DFT results

Compound  Symmetry  Case  Method  Remark  Result
Cd2FeRh4Zn  No. 123  on the lattice of FeRh4ZnIn2  HSE06  -  magnetic moment 0.7 μB/atom
Ta2W3TiC6  P4mm  -  BLYP  doubtful: it includes the strain energy of another functional's geometry  formation energy -0.3 eV/atom
CdGaMn2  No. 123  -  PBEsol  -  calculated band gap 0.0 eV
ordered Cd0.2Zn0.8Se0.2Te0.8  No. 8  -  optB88-vdW  doubtful: the gap is so narrow that the bands may be inverted  electron effective mass 0.07 m_e
Ba4Co4SiGe3  I4mm  -1% biaxial strain in the (001) plane  r²SCAN  -  calculated band gap 0.0 eV
Pt7Si  No. 225  -  PET-OMAD-S (machine-learned potential)  -  shear modulus (Hill average) 49.74 GPa; Young's modulus (Hill average) 140.0 GPa; elastic constant C11 299.1 GPa; elastic constant C12 230.4 GPa; elastic constant C44 63.77 GPa; Poisson's ratio (Hill average) 0.408
Hg5Ta  No. 123  -  PBEsol+SOC  -  density of states within about 0.2 eV of the Fermi level 0.625 states/eV per atom
Fe2Pd2Ni5  C2/m  -  HSE06  -  magnetic moment 1.3 μB/atom
Mg7O8Sn  No. 166  -  LDA  -  electron effective mass 0.84 m_e
breathing pyrochlore Cr4CuInSe8  -  spins tetrahedral  LDA  -  calculated smallest direct gap 0.231 eV
O2SSbZr4  No. 187  +1.5% shear strain between [0001] and [1-100]  r²SCAN  -  mean distance to the nearest neighbour 2.416 Å; shortest distance from Sb to its first shell of neighbours 2.938 Å; longest distance from Sb to its first shell of neighbours 2.987 Å
CdHgMg4Se6  No. 1  -  MACE-MPA-0 (machine-learned potential)  -  volume 28 Å³/atom
AlMn2V3  No. 123  -  SOGGA  -  density of states within about 0.2 eV of the Fermi level 0.871 states/eV per atom
Co4CuNi2Pt  No. 99  -  MACE-MPA-0 (machine-learned potential)  -  formation energy 0.1 eV/atom
MoS2Te2V  No. 160  -  LDA  -  calculated band gap 0.0 eV
FeMo4  No. 87  -  AM05+SOC  -  density of states within about 0.2 eV of the Fermi level 0.815 states/eV per atom; largest spin moment on one atom 2.245 μB; largest orbital moment on one atom, in size 0.082 μB
Ag3CuSe2  No. 155  -  PET-OMAD-S (machine-learned potential)  -  formation energy 0.0 eV/atom
marcasite FeS2  Pnnm  +1.2% uniaxial strain along [010]  optB88-vdW  -  electron effective mass 1.45 m_e
Cu6GeO8  No. 225  at 6 GPa  PBEsol  -  volume 12 Å³/atom
Ca2Ga3MgNi4  No. 115  on the lattice of Ca2MgNi4Al3  PBEsol  -  density of states within about 0.2 eV of the Fermi level 0.607 states/eV per atom
LiMnRu2  No. 166  at 6 GPa  r²SCAN  -  magnetic moment 0.0 μB/atom
Co5Ni3Pt2  No. 38  +2.25% shear strain between [010] and [001]  PBEsol  -  calculated band gap 0.0 eV
C12H10Cl2HgN2O4  No. 2  -  HSE06+D3(BJ)  -  calculated band gap 3.5 eV
TiNb4  C2/m  +1.6% uniaxial strain along [100], other dimensions held  vdW-DF-cx  -  density of states within about 0.2 eV of the Fermi level 1.461 states/eV per atom
Hf3Sn  No. 221  -  PBEsol  -  bulk modulus 120 GPa
Au3Ag4Si  P4/mmm  at 9 GPa  r²SCAN  -  density of states within about 0.2 eV of the Fermi level 0.270 states/eV per atom
silver disilicate  No. 13  -  GW (G₀W₀@r2SCAN)  -  calculated band gap 1.4 eV
O6Pb2ScTa  No. 124  -  SevenNet-l3i5 (machine-learned potential)  -  volume 14 Å³/atom
GaNb2O8Sc  No. 2  +3% biaxial strain in the (010) plane  r2SCAN0  -  calculated band gap 5.6 eV
FeNi4Zn3  No. 123  -  r²SCAN  doubtful: it includes the strain energy of another functional's geometry  formation energy -0.2 eV/atom
AlPt2Ti  No. 225  -  PET-OMAD-S (machine-learned potential)  -  volume 15 Å³/atom
AgMg2Sc  No. 139  -  PBEsol  -  density of states within about 0.2 eV of the Fermi level 0.535 states/eV per atom